Simulation summary

Crystal & Symmetry & System & Functional & Remark & Formation enthalpy [eV atom⁻¹] & expt. \\
\hline
cubic ordered Ba$_{0.5}$Sr$_{0.25}$Ca$_{0.25}$ & F$\bar{4}$3m & - & r²SCAN & - & 0.01 & - \\
triclinic lanthanum gold arsenide (LaAu$_{3}$As$_{2}$) & P$\bar{1}$ & - & MS1 & doubtful: it includes the strain energy of another functional's geometry & -0.57 & - \\
monoclinic palladium manganese nickel sulfide (Pd$_{6}$MnNiS$_{8}$) & P2/m & - & BEEF-vdW & doubtful: it includes the strain energy of another functional's geometry & -0.39 & - \\
monoclinic BaSrCuAsO & Pm & - & HSE06 & - & -1.51 & - \\
monoclinic ordered Ge$_{0.8}$Sn$_{0.2}$ & C2/m & - & r²SCAN & - & 0.03 & - \\
monoclinic InGa$_{2}$P$_{2}$Sb & Cm & - & HSE06 & - & -0.34 & - \\
triclinic Ag$_{4}$Tl$_{4}$S$_{6}$TeSe & P1 & - & MS1 & doubtful: it includes the strain energy of another functional's geometry & -0.12 & - \\
MgHg2Zn2Te5 & R3m & - & HSE06 & - & -0.55 & - \\
monoclinic Mo$_{3}$Ti$_{2}$S$_{5}$Se$_{5}$ & Cm & - & HSE06 & doubtful: it includes the strain energy of another functional's geometry & -0.89 & - \\
Ni8Sb & I4/mmm & - & GAM & doubtful: it includes the strain energy of another functional's geometry & -0.11 & - \\
trigonal WCuAl intermetallic & P3$_{1}$12 & - & PBEsol & - & 0.20 & - \\
Ta4Mo3 & C2/m & - & SevenNet-l3i5 (machine-learned potential) & - & -0.15 & - \\
monoclinic Y$_{2}$Pt$_{6}$Al intermetallic & C2/m & - & PBEsol & - & -1.05 & - \\
rhombohedral Cu$_{7}$Al$_{6}$ intermetallic & R$\bar{3}$m & - & PET-OMat-S (machine-learned potential) & - & -0.15 & - \\
tetragonal Pd$_{5}$Zn$_{4}$Al intermetallic & P4/mmm & - & r²SCAN & - & -0.65 & - \\
SnMoSe3Te & Pm & sheet, 1 layer & HSE06 & doubtful: it includes the strain energy of another functional's geometry & -0.18 & - \\
cubic RuCuAl$_{2}$ intermetallic & Fm$\bar{3}$m & - & PBEsol & - & -0.43 & - \\
Sc2S3 & R-3c & - & PET-MAD-S 1.6+D3(BJ) (machine-learned potential) & - & -2.28 & Sc2S3 (Fddd): formation enthalpy -1171.5 kJ/mol (298 K) \\
monoclinic magnesium cadmium zinc selenide (Mg$_{2}$CdZnSe$_{4}$) & Cm & - & r²SCAN+D3(BJ) & doubtful: it includes the strain energy of another functional's geometry & -1.10 & - \\
orthorhombic titanium nickel silicide (Ti$_{3}$Ni$_{4}$Si$_{4}$) & Immm & - & PBEsol & - & -0.85 & - \\
W5Ta3Mo & Imm2 & - & PBEsol & - & -0.10 & - \\
MgCu3Ga2 & P63/mmc & - & PET-OMat-S (machine-learned potential) & - & -0.13 & - \\
tetragonal Cs$_{2}$KMoBr$_{4}$Cl$_{2}$ & I4/mmm & - & MACE-MPA-0+D3(BJ) (machine-learned potential) & - & -1.65 & - \\
monoclinic Mg$_{2}$Cd$_{5}$S$_{5}$Se$_{2}$ & Cm & - & PBEsol+D3(BJ) & doubtful: it includes the strain energy of another functional's geometry & -0.82 & - \\
rhombohedral Ba$_{3}$Au intermetallic & R$\bar{3}$m & - & r²SCAN+D4+SOC & - & -0.36 & - \\
tetragonal SrLa$_{3}$LiMg intermetallic & I4/mmm & - & r²SCAN & - & 0.06 & - \\
monoclinic barium strontium yttrium fluoride (BaSrY$_{2}$F$_{10}$) & C2/m & - & HSE06 & - & -4.18 & - \\
monoclinic manganese hafnium zirconium sulfide (Mn$_{2}$HfZr$_{2}$S$_{8}$) & C2/m & - & PET-OMat-S (machine-learned potential) & - & -1.23 & - \\
rhombohedral strontium lanthanum phosphide (SrLa$_{2}$P) & R3m & - & HSE06 & doubtful: it includes the strain energy of another functional's geometry & -0.85 & - \\
tetragonal TiTa$_{4}$Nb$_{5}$ intermetallic & P4/mmm & - & rev-vdW-DF2 & doubtful: it includes the strain energy of another functional's geometry & 0.02 & - \\
trigonal CoPbO6At & P312, #149 & - & r²SCAN+rVV10 & doubtful: it includes the strain energy of another functional's geometry & -0.87 & - \\
tetragonal Ta$_{3}$WRu$_{2}$ intermetallic & P4/mmm & - & PBEsol & - & -0.27 & - \\